When Cd on the Au site in tetragonal Au2InLu2 (P4/mbm, No. 127) (substitution level 1/12) is calculated with DFT (PBEsol), the substitution energy is 1.2 eV.
We ran DFT (PBEsol) on the (100) surface of tetragonal CuMg4Zn (I422, No. 97) (6.5 Å thick film) (remark: doubtful) and found that its density of states within about 0.2 eV of the Fermi energy is 0.418 states/eV per atom.
We ran r2SCAN meta-GGA on a neutral Si monovacancy in hexagonal AuSiY (P-6m2, No. 187) (36-atom host supercell) and found that its density of states within about 0.4 eV of the Fermi energy is 0.497 states/eV per atom.
We ran DFT (PBEsol) on Pd on the Au site in tetragonal Au2Ni (I4/mmm, No. 139) (substitution level 1/18) (remark: doubtful) and found that its spin polarization near the Fermi level is -7.66 % and its total spin moment per cell is 0.640 μB.
When the (110) surface of tetragonal Au4Ta (I4/mmm, No. 139) (4.1 Å thick film) is calculated with r2SCAN+D3(BJ), the workfunction is 4.9 eV.
When the (100) surface of TiMn2Ga3 (Cmmm) (7.6 Å film) is calculated with DFT (PBEsol) (remark: doubtful), the density of states within about 0.2 eV of the Fermi energy is 0.695 states/eV per atom, the spin polarization near the Fermi level is -9.51 % and the largest single-site spin moment (m_max) is 3.005 μB.
We ran r2SCAN meta-GGA on a neutral Ta-on-Mo antisite defect in monoclinic MoTa7 (P2/m, No. 10) (32-atom supercell, Ta-rich conditions) and found that its E_f is 0.0 eV.
When P on the S site in rhombohedral GdS2Tl (R-3m, No. 166) (doped with 25% phosphorus) is calculated with TM (remark: doubtful), the total spin moment per cell is 14.02 μB and the largest single-site spin moment (m_max) is 6.762 μB.